{"formula": "rhombohedral CuP2BiSe6", "sg": "No. 148", "case": "two-dimensional structure, thickness 1 layer", "xc": "r2SCAN+D3(BJ)", "remark": "doubtful", "ionization potential (IP) [eV]": 5.96}
{"formula": "orthorhombic ZnSr2PAs", "sg": "No. 36", "case": "(110) surface, 16.3 Å thick layer", "xc": "DFT (r2SCAN)", "ionization potential (IP) [eV]": 2.75}
{"formula": "hexagonal LaBr3", "sg": "P63/m", "case": "(0001) surface, 6.7 Å film", "xc": "DFT (LDA)", "ionization potential (IP) [eV]": 6.80}
{"formula": "orthorhombic CdSr2O3", "sg": "No. 71", "case": "(100) surface, 10.6 Å thick layer", "xc": "DFT (PBEsol)", "ionization potential (IP) [eV]": 3.65}